First-principles data

| Compound | Space group | System | Theory | Theoretical smallest direct gap [eV] |
|---|---|---|---|---|
| tetragonal NaLuO2 (001) surface | I41/amd, no. 141 | film 5.0 angstroms in thickness | PW91 | 2.744 |
| orthorhombic GeZrO4 | Cmmm, no. 65 | - | DFT (PBEsol) | 1.372 |